Calculated properties

* vertical heterostructure of one SnSe₂ monolayer on one polar α-In₂Se₃-type Ga₂Se₃ monolayer, 1×1 SnSe₂ on the tetrahedral side of a 1×1 polar layer strained to match, P toward SnSe₂: HSE06 on r²SCAN+rVV10 geometries (remark: not checked against measurements) theoretical band gap 0.40 eV
* wet-etch reaction in which liquid water breaks the Si-Si bond of silicon modeled as a SiH₂(OH)-Si(OH)₃ cluster, +3 explicit H2O, pure H2O, associative, not the lowest path found: ωB97M-V/C-PCM//B3LYP-D4 (remark: this method missed its lab check) Gibbs free energy barrier at 25 °C (largest rise from the reactants or any preceding minimum) 125.5 kJ/mol
* intermediate of the gas-phase abstraction NiCl2 + CH3 → NiCl + CH3Cl, doublet, with both the old and the new bonds: r²SCAN-D4//ωB97X-D3(BJ) (remark: not checked against measurements; spin-contaminated) enthalpy change from the free reactants at 298 K -58.5 kJ/mol
* gaseous V(NEt2)4: PBE0-D3(BJ) dipole moment of the molecule, μ 0.05 D, energy of the highest occupied molecular orbital -5.58 eV, theoretical HOMO-LUMO separation 4.99 eV, E_ZPE 1460.7 kJ/mol, S°_298 792 J/(mol K), harmonic wavenumber of the strongest infrared band 3124 1/cm
* isolated system of one neutral calcium atom and one neutral ruthenium atom, interaction energy as a fraction of the bare internuclear repulsion, lowest state identified: scalar-relativistic r²SCAN (remark: not checked against measurements) interatomic screening function at 0.25 Å separation 0.182, interatomic screening function at 0.3 Å separation 0.145, interatomic screening function at 0.35 Å separation 0.115, interatomic screening function at 0.4 Å separation 0.0916, interatomic screening function at 0.45 Å separation 0.0741, interatomic screening function at 0.5 Å separation 0.0607
* bare, unpassivated (110) RuAl, B atom (in BCl2; bonded to 2 Cl, and to 2 Ru of the surface) of reacted BCl3 (split into BCl2 (on Ru) and Cl (on Al and Ru)), adsorbate coverage of 1.00 per nm²: r²SCAN ΔSCF on r²SCAN+rVV10 geometries (remark: its lab check passed, but had no case like this; other products may be lower) B 1s core-level binding energy (CLBE, Fermi-level reference, aligned to one measured peak) 190.58 eV
* α-quartz silica (P3₂21, No. 154), B–F complex (B_Si–Fᵢ), defect charge -1, C1 point symmetry: RPBE at r²SCAN's lattice interatomic distance d_B–O from the defect B, averaged over 3 adjacent O atoms 1.377 Å, length of the defect's F-Si bond 1.654 Å
* amorphous InGaZnO4 of low density (5.53 g/cm³), O atom (bonded to 1 Ga and 3 Zn; 2.78 Å from the defect) at an O vacancy (charge 0; the missing O was bonded to 2 In and 1 Ga; nearest metals In at 1.5 Å, Ga at 1.7 Å, In at 2.5 Å, Zn at 3.2 Å and In at 3.5 Å): LAK on r²SCAN geometries (remark: such values missed their lab check; a learned potential made the glass) oxygen-17 quadrupolar coupling C_Q -2.15 MHz
* the reaction AlH3(N(CH3)3)(g) → AlN(s) + 3 CH4(g): rev-vdW-DF2 (remark: this method missed its lab check, putting depositions too far uphill) electronic energy change of the reaction, ΔE -4.87 eV, reaction Gibbs energy at 200 °C with all gaseous species at partial pressures of 1 bar -5.97 eV, reaction Gibbs energy at 300 °C with all gaseous species at partial pressures of 1 bar -6.21 eV, reaction Gibbs energy at 400 °C with all gaseous species at partial pressures of 1 bar -6.44 eV
* gaseous PtCl2(CO)2⁻, doublet, anion of: dicarbonyldichloroplatinum: ωB97X-D3(BJ) Hirshfeld atomic charge of Pt 0.23 e, Hirshfeld q_min(Cl) -0.47 e, most positive chlorine Hirshfeld atomic charge -0.42 e, minimum Hirshfeld charge on a single CO ligand -0.27 e, most positive Hirshfeld charge on a single CO ligand -0.07 e, Hirshfeld spin population on the Pt atom 0.29
* amorphous oxide with a metal composition of In:Ga:Zn = 1:3:6, Ga atom (bonded to 4 O; 4.00 Å from the defect) at an O vacancy (charge +2; the missing O was bonded to 1 Ga and 3 Zn; nearest metals Zn at 2.2 Å, Ga at 2.5 Å, Zn at 2.6 Å, Zn at 2.7 Å and Zn at 3.4 Å): HSE06 on r²SCAN geometries (remark: such values missed their lab check; a learned potential made the glass) nuclear quadrupole coupling constant C_Q of ⁷¹Ga 26.2 MHz
* uncovered (111) face of CoSi₂ with a terminal silicon–cobalt–silicon trilayer, N atom (bonded to 2 H and C, and to Si of the surface) of intact adsorbed MeNH2, adsorbate coverage of 0.91 per nm²: r²SCAN on r²SCAN+rVV10 geometries ground-state partial charge on N from Bader analysis -1.39 e, Bader atomic charge q(N) in the core-hole final state, hole charge counted -1.38 e, change in adsorbate Bader electron population from the ground state to the core-hole state (overestimates electron transfer) 0.36
* free-standing 2H-WSe₂ monolayer with an adsorbed In atom: r²SCAN+rVV10 (remark: not checked against measurements) energy of formation when neutral, from solid indium 1.72 eV
* bare TiN(100), reaction [CH3O]* + Ru(dmbd)(CO)3 → [CH3O]Ru(dmbd)(CO)2* + CO (Ru(dmbd)(CO)3 = tricarbonyl(2,3-dimethylbutadiene)ruthenium) at a full inhibitor layer of trimethoxy(propyl)silane (bound by Si(nPr)(OMe)3 → SiC5H13O2* + CH3O*; 1.7 per nm²), 1.78 nm² cell, gas at 10 Pa: transition-state theory on rev-vdW-DF2//r²SCAN+rVV10 (remark: not checked against measurements; its electronic state is in doubt; with estimated vibrations) log10 of the site-normalised net rate (s⁻¹) at 150 °C, parallel reactions not considered -28.3, log10 of the site-normalised net rate (s⁻¹) at 250 °C, parallel reactions not considered -23.4, log10 of the site-normalised net rate (s⁻¹) at 350 °C, parallel reactions not considered -20.1
* zinc interstitial in hydrogenated SiCN glass, 39 at.% hydrogen, charge state q = 0, arithmetic mean over cells: r²SCAN+rVV10 on r²SCAN geometries (remark: not checked against measurements; the glass is a bond-switching model) migration barrier over 10 Å from the lowest-energy site 2.12 eV
* Mo₃Al (Pm3̄n, No. 223), substrate-free layer, 0.46 nm thick, parallel to the (111) plane, 7-atomic-layer slab with two Al-terminated surfaces: r²SCAN optimized spacing between layers 1 and 2, counted from the top surface 0.794 Å, optimized spacing between layers 2 and 3, counted from the top surface 0.151 Å, optimized spacing between layers 3 and 4, counted from the top surface 0.987 Å
* clean W(110), MoCl5 adsorbed on a full inhibitor layer of ethanethiol (bound by EtSH → C2H5S* + ½ H2; 6.1 per nm²), cell footprint 1.48 nm²: transition-state theory on rev-vdW-DF2//r²SCAN+rVV10 (remark: not checked against measurements; each molecule is taken to wait as the bound ion; the adsorbed precursor is ionized, so this holds only at about one per cell; with estimated vibrations) Arrhenius activation energy of molecular desorption at 400 °C 1.24 eV, decadic logarithm of the molecular desorption rate constant in s⁻¹ at 250 °C 4.9, decadic logarithm of the molecular desorption rate constant in s⁻¹ at 400 °C 7.6, decadic logarithm of the molecular desorption rate constant in s⁻¹ at 550 °C 9.2
* the gas-phase dissociation InH⁺ → In + H⁺: ωB97M-V//ωB97X-D3(BJ) (remark: not checked against measurements) energy change on dissociation at 0 K 7.91 eV
* diamond cubic Si (Fd-3m), Pt on Si's site, in its lowest form at each charge: DD-r²SCAN (remark: the spin is unsure) V_rel (q = 0) -2.0 Å^3, minimum dE_f/dε over defect orientations for biaxial tensile strain in the (001) plane, charge state 0 -65 meV/%, maximum dE_f/dε over defect orientations for biaxial tensile strain in the (001) plane, charge state 0 162 meV/%, strain sensitivity of the defect formation energy under [110] uniaxial tensile stress, signed minimum over orientations (q = 0) -72 meV/%, strain sensitivity of the defect formation energy under [110] uniaxial tensile stress, signed maximum over orientations (q = 0) 76 meV/%
* SiOCN glass (H atomic fraction 11%, model stoichiometry Si₄₀O₄₀N₁₈C₁₀H₁₄), reaction Si-O + H2 → Si-H + H-O of one molecule with one Si-O bond, single typical site: bond length 1.62 Å, Si under attack with 3 O and 1 N neighbors, departing O with 2 Si neighbors and a bond angle of 120°: PBE0-D3(BJ) on r²SCAN+rVV10 geometries (remark: not checked against measurements; the glass is a bond-switching model) insertion energy of the intact molecule from the gas phase to a site beside the bond in the empty glass -0.13 eV
* the gas-phase reaction SiCl3(CH2CH2CH3) + cyclo[OSiH2OSiH2OSiH2OSiH2] → SiCl2(CH2CH2CH3)(OSiH2OSiH2OSiH2OSiH2Cl), second reactant: a molecular model of a siloxane ring of four Si; surface modeled: silica: r²SCAN-D4//ωB97X-D3(BJ) (remark: not checked against measurements; part of the path wasn't followed, so the barrier may be higher) enthalpy of the singlet transition state relative to the separated reactants at 298 K 110.3 kJ/mol
* reaction [As(OH)₃] + Cl⁻ + H⁺ ⇌ [AsCl(OH)₂] + H₂O in aqueous solution: r²SCAN-D4/SMD//B3LYP-D4 with no outer waters and a literature proton hydration energy (remark: not checked against measurements, and ωB97M-V/SMD's mean absolute error on binding constants is 8.1 log units) log K at 25 °C 3.9
* gaseous WSCl3, name: trichlorosulfidotungsten: PBE0-D3(BJ)//ωB97X-D3(BJ) (remark: not checked against measurements) ionization energy without geometry relaxation 8.00 eV, adiabatic ionization energy 7.68 eV, EA_vert 2.22 eV, EA_adiab 2.47 eV, vertical detachment energy of the anion 2.74 eV
* BPSG oxide with atomic ratios B/Si = 3/14 and P/Si = 2/14 (simulation cell Si₂₈B₆P₄O₇₅), one N2 molecule, most stable site in a single supercell, center 3.05 Å from the nearest unperturbed host atom, shortest guest–host distance d(N–O) = 2.91 Å, static: r²SCAN+rVV10 (remark: the glass is a bond-switching model) ω_harm of the guest (highest mode, fixed host) 2500 1/cm, 2nd highest harmonic frequency of the guest (host atoms fixed) 150 1/cm, harmonic vibrational frequency of the guest's 3rd highest mode with the glass atoms frozen 140 1/cm, ω_harm of the guest (4th highest mode, fixed host) 120 1/cm, ω_harm of the guest (5th highest mode, fixed host) 110 1/cm, ω_harm of the guest (6th highest mode, fixed host) 70 1/cm
* Pt(111) slab, initially bare, with H surface coverage of 30.0 atoms per square nanometre, simulation cell with a 0.80 nm² cross-section parallel to the surface: r²SCAN+rVV10 (remark: a rebuilt layer, which a real surface needn't reach; from a provisional projection; r2SCAN+rVV10's magnetism here may be an artefact) arithmetic mean of the H-Pt ICOHP over added H atoms bonded to 1 Pt -3.60 eV, average covalent bond order ICOBI between H and Pt for newly added H bonded to 1 Pt 0.59
* Hf₄CuP (P4/mcc, No. 124), after r2SCAN structural relaxation: LAK + Boltzmann transport with a constant mean free path (remark: the same calculation in r2SCAN missed its lab check) effective carrier density derived from the magnitude of the averaged Hall coefficient at 295 K 2.49 ×10²² cm⁻³, Hall mobility per nanometre of carrier mean free path (T = 295 K) 1.58 cm² V⁻¹ s⁻¹
* amorphous Al₂O₃ film surface with an areal OH density of 7.2/nm², bis(tert-butylimido)bis(dimethylamido)molybdenum adsorbed on a full inhibitor layer of bis(dimethylamino)dimethylsilane (bound by SiMe2(NMe2)2 + H* → SiC4H12N* + C2H7N; 1.8 per nm²), less one molecule per cell,, in-plane cell area 1.11 nm², pressure of the gas 10 Pa: transition-state theory on r²SCAN+rVV10 (remark: not checked against measurements; crowded by its periodic images; it binds more strongly between the inhibitors; one patch of a glass that a learned potential made; rates may be too high at low temperature; the slab has a lower form; with estimated vibrations) base-10 logarithm of the equilibrium fractional coverage of the intact adsorbate at 250 °C, without reactions -4.6
* C₂H₄ on clean Ge(100)-p(2×2) with buckled dimers, associative (non-dissociative) adsorption at 0.78 nm⁻²: r²SCAN+rVV10 shortest interfacial C-Ge bond, adsorbate C to substrate Ge 2.02 Å, largest change in C–C bond distance upon adsorption 0.212 Å, largest adsorption-induced change in C-H bond length 0.008 Å
* the gas-phase reaction Zn(OMe)2 → Zn(OMe) + OMe: ωB97M-V//PBE0-D3(BJ) (remark: not checked against measurements) reaction enthalpy for bond cleavage at 298 K 337.0 kJ/mol, free energy change ΔG for the reaction at 298 K, 1 bar 289 kJ/mol, free energy change ΔG for the reaction at 500 K, 1 bar 254 kJ/mol, free energy change ΔG for the reaction at 700 K, 1 bar 220 kJ/mol
* Mo(CO)₃* → Mo(CO)₂* + CO* on the Si-terminated (101̄1) surface of hexagonal MoSi₂: rev-vdW-DF2 (remark: this method puts whole depositions too far uphill; the surface itself rearranges) energy of reaction with all species adsorbed separately 0.47 eV
* Cl substituting for W at the coincidence interface of tetragonal WSi2(110) with Si-terminated 3C-SiC(111), one solute atom per 0.71 nm², with SiC strained -1.7% and -2.5% to fit a 4:9 surface-cell match at 0.2° rotation: r²SCAN (remark: not checked against measurements; an idealized interface, with no sites tried inside the SiC; the solute relaxes over 1 Å off that site) min E_seg vs. substitutional solute in bulk WSi₂ (E_seg < 0: segregation favored) -4.03 eV
* c-boron nitride, substitutional Sb impurity at the B site (SbB), neutral charge state: HSE06 (partly with r²SCAN force constants) + T-matrix and Boltzmann transport (remark: the same calculation in r2SCAN missed its lab check; from a small supercell, whose images affect the defect strongly) phonon thermal conductivity at room temperature and a defect density of 1 × 10¹⁷ cm⁻³ 895 W/(m K), κph (T = 300 K, n_def = 1 × 10¹⁸ cm⁻³) 833 W/(m K), lattice heat conductivity for 1 × 10¹⁹ defects per cubic centimeter at room temperature 590 W/(m K), kph (300 K, defect conc. 1e20 cm⁻³) 226 W/(m K)